Simulation summary

HfNi6Si4 (P-6m2), neutral Ni vacancy (12-fold site), 33-atom cell
functional: r2SCAN meta-GGA
average outward displacement of the defect's nearest neighbors: -0.043 Å
largest displacement magnitude among host-lattice atoms: 0.155 Å

TaZn3 (P63/mmc), Mn substituting for Ta (site 2 of 2), 1 in 12
functional: GGA-PBEsol
DOS within ~0.4 eV of EF: 0.374 states/eV per atom
degree of spin polarisation around EF: 5.13 %
cell spin magnetic moment: 1.875 μ_B
largest local spin magnetic moment μ_spin: 2.530 μ_B

orthorhombic LaYO3 (Pnma), Ba substituting for Y, 1 in 8
functional: r2SCAN meta-GGA
cell spin magnetic moment: 1 μ_B
largest local spin magnetic moment μ_spin: 0.470 μ_B

Cs2F6Pb (P-3m1, no. 164)
functional: r2SCAN meta-GGA
remark: doubtful
orientationally averaged effective hole mass (harmonic average): 8.357 mₑ

Zn2SiO4-V (Imma), Ag substituting for Zn (site 2 of 3), 1 in 8
functional: AM05
calculated energy separation between the highest filled and lowest empty states: 0.000 eV

(110)-oriented Co2La4Mg3 surface (P2/m, no. 10), 6.6 Å slab
functional: GGA-PBEsol
work function φ: 2.8 eV

Mg3Pd2PtY3 (P31m, no. 157), neutral V_Y, 54 atoms/cell
functional: MS1
DOS within ~0.4 eV of EF: 0.653 states/eV per atom

(100)-oriented O4Pb3 surface (Pbam, no. 55), 13.6 Å slab
functional: GGA-PBEsol
surface energy: 0.3 J/m2

CoPdNi2 (P4/mmm)
functional: HSE12s
remark: doubtful: the cells may be in different spin or electronic states, so their differences needn't come from the stated change
DOS within ~0.2 eV of EF: 0.270 states/eV per atom
degree of spin polarisation around EF: -18.17 %
largest local spin magnetic moment μ_spin: 1.988 μ_B

Ga2NiV (P4/mmm, no. 123)
functional: GGA-PBEsol
ΔHf: -0.3 eV/atom

ordered In1.5Ga0.5O3 (R-3, no. 148), Si_Ga (site 1 of 2), 1 of 4 replaced
functional: HSE06 hybrid DFT
calculated largest spacing between adjacent energy levels near the Fermi level: 2.730 eV
calculated energy separation between the highest filled and lowest empty states: 0.000 eV

CoFeZr4 (I422, no. 97), neutral Co_Fe, 24 atoms per supercell, pure elements as reference
functional: BEEF-vdW
remark: doubtful: it includes the strain energy of another functional's geometry
formation enthalpy: -0.3 eV

Fe2In3Sr (Cmcm, no. 63), Cu_Fe, 1 of 8 replaced
functional: MACE-MPA-0 (machine-learned potential)
remark: not the ground state
energy of substitution: -0.6 eV

ordered Ga0.25Al0.75P0.5As0.5 (Amm2, no. 38), Sn_As, 1 of 8 replaced
functional: r2SCAN meta-GGA
remark: doubtful
calculated largest spacing between adjacent energy levels near the Fermi level: 0.579 eV

Ca2HfIr3 (P63/mmc), (10-10) surface, 9.8 Å film
functional: GGA-PBEsol
work function φ: 3.3 eV

tetra-auricupride (AuCu)
functional: WC
DOS within ~0.2 eV of EF: 0.293 states/eV per atom

(10-10)-oriented CuInPd2Sc4 surface (R-3m, no. 166), 5.4 Å slab
functional: GGA-PBEsol
DOS within ~0.2 eV of EF: 0.833 states/eV per atom

(110)-oriented BaCaZn surface (P4/mmm, no. 123), 8.2 Å slab
functional: GGA-PBEsol
calculated band gap: 0.0 eV

CoPt2Ni (P4/mmm)
functional: SevenNet-l3i5 (machine-learned potential)
ΔHf: -0.1 eV/atom

(11-20)-oriented Au2In2Pd3Sn surface (R3m, no. 160), 6.6 Å slab
functional: GAM
work function φ: 4.4 eV

CuPt7 (Fm-3m, no. 225), Al_Pt (next to 12 Pt), 1 of 28 replaced
functional: HSE12
DOS within ~0.4 eV of EF: 0.658 states/eV per atom

CaCu3O4 (Cmmm, no. 65), S_O, with 25% sulfur
functional: B3LYP
calculated energy separation between the highest filled and lowest empty states: 1.494 eV
cell spin magnetic moment: 1 μ_B
largest local spin magnetic moment μ_spin: 0.529 μ_B

Al5Cu7Zr (Cm, no. 8), Zn_Al (next to 5 Al, 8 Cu and 1 Zr), 1 of 10 replaced
functional: r2SCAN-L
DOS within ~0.4 eV of EF: 0.310 states/eV per atom

(101)-oriented Co5CrGa4 surface (P4/mmm, no. 123), 8.3 Å slab
functional: GGA-PBEsol
work function φ: 4.3 eV

AlMoRu2 (P4/mmm, no. 123)
functional: GGA-PBEsol
DOS within ~0.2 eV of EF: 0.572 states/eV per atom
mean Fermi velocity ⟨vF⟩: 4.979 10⁵ m/s
GH: 130.1 GPa
Young's modulus (Voigt–Reuss–Hill average): 335.1 GPa
elastic tensor component C11: 404.8 GPa
elastic tensor component C12: 164.9 GPa

Ag2Al2Sr (P4/nmm, no. 129)
functional: PET-OMat-S (machine-learned potential)
B0: 55 GPa

AlCu7 (Fm-3m, no. 225), Ga_Al, 1 of 4 replaced
functional: r2SCAN meta-GGA
energy of substitution: 0.3 eV

Ag2In2SeTe3 (C2), Hg substituting for In, 1 in 8
functional: r2SCAN meta-GGA
calculated largest spacing between adjacent energy levels near the Fermi level: 0.464 eV
calculated energy separation between the highest filled and lowest empty states: 0.000 eV

(11-20)-oriented As2La2Rh surface (P6_3/mmc, no. 194), 4.2 Å slab
functional: rev-vdW-DF2
remark: doubtful: it includes the strain energy of another functional's geometry
surface energy: 1.2 J/m2

Ba5AgZn4 (P4/mmm), (110) surface, 5.7 Å film
functional: PET-OMAD-S (machine-learned potential)
surface energy: 0.3 J/m2

(100)-oriented BrCs2N3 surface (P4/mbm, no. 127), 12.5 Å slab
functional: MACE-MPA-0 (machine-learned potential)
surface energy: 0.2 J/m2

(010)-oriented Ba2O4Si surface (P2_1/m, no. 11), 5.7 Å slab
functional: HSE12s
EA: 1.0 eV